Simulation summary

BiSn2Ga [I-42d, tetragonal], (001) facet
functional: r2SCAN
remark: on the GaBi side of (001), O next to Ga, H to Ga and Sn
barrier to splitting adsorbed H2O in r2SCAN: 1.08 eV
barrier to splitting gaseous H2O in r2SCAN: 0.67 eV
energy of H2O's fragments side by side in r2SCAN: -0.23 eV
transition-state energy for splitting H2O in r2SCAN: 0.667 eV